At the PET-MAD-S 1.6 (machine-learned potential) level, BaPH (R3m) shows a lowest optical-branch frequency at the BZ center (negative for an imaginary mode) of 140.2 cm^-1.
At the r2SCAN meta-GGA level, Ba6NaCd2In3 (No. 71) (-1% isotropic strain within the (010) plane) shows a lowest optical-branch frequency at the BZ center (negative for an imaginary mode) of 24.21 cm^-1.